## Ba2Rh3PdSb4 [C222], As substituting for Sb (site 2 of 3), 1 in 12
HSE12s results
DOS within ~0.4 eV of E$_F$: 0.430 states/eV per atom

## Pd$_9$Zr$_2$Ca [P4/mmm], V$_\text{Pd}^{0}$ defect (site 3 of 4), 24 atoms/cell
optPBE-vdW results
DOS within ~0.4 eV of E$_F$: 0.341 states/eV per atom

## L21 SnCo$_2$Mn, Na$_\text{Sn}$ defect, 1 out of 8
SOGGA results
DOS within ~0.4 eV of E$_F$: 0.669 states/eV per atom
spin polarization near E$_F$: 32.12 %
net spin magnetic moment per cell: 37.73 μ_B
max. atomic spin moment m$_s$: 3.102 μ_B

## Nb$_2$C [P$\bar{3}$m1], Ge$_\text{Nb}$ defect, 1 out of 18
BLYP results
DOS within ~0.4 eV of E$_F$: 0.469 states/eV per atom

## V$_2$Mo$_2$S$_3$Se$_5$ [P3m1], Bi$_\text{V}$ defect (next to 6 Se), 1 out of 6
N12 results
DOS within ~0.4 eV of E$_F$: 0.401 states/eV per atom
spin polarization near E$_F$: -9.89 %
net spin magnetic moment per cell: 1.892 μ_B
max. atomic spin moment m$_s$: 0.597 μ_B

## Hf4Ir3Zn [I4/mmm]
r2SCAN+SOC results
DOS within ~0.4 eV of E$_F$: 0.508 states/eV per atom

## IrNiSi [P4/nmm], neutral Si-on-Ni antisite, 24-atom cell
GGA-PBEsol results
DOS within ~0.4 eV of E$_F$: 0.566 states/eV per atom

## MoWV$_2$S$_8$ [P$\bar{6}$m2], W$_\text{i}^{0}$ defect, 36 atoms/cell
GGA-PBEsol results
DOS within ~0.4 eV of E$_F$: 0.322 states/eV per atom
spin polarization near E$_F$: -9.14 %
net spin magnetic moment per cell: 2.135 μ_B
max. atomic spin moment m$_s$: 0.826 μ_B

## V5Se4 [I4/m], Pt substituting for V (12-fold site), 1 in 15
OFR2 results
DOS within ~0.4 eV of E$_F$: 0.745 states/eV per atom

## WTaN$_2$ [P3m1]
vdW-DF3-opt1 results
DOS within ~0.4 eV of E$_F$: 0.599 states/eV per atom

## InCu$_2$Ca [Pmma], O$_\text{i}^{0}$ defect, 32 atoms/cell
r2SCAN+D4 results
DOS within ~0.4 eV of E$_F$: 0.360 states/eV per atom

## InPd$_2$SrSi [P4/nmm]
r2SCAN+D3(BJ) results
DOS within ~0.4 eV of E$_F$: 0.505 states/eV per atom